Crystal & Symmetry & Functional & Energy of formation [eV per atom] \\
\hline
MgRu2O5 & C2/c & DFT (r2SCAN) & -1.52 \\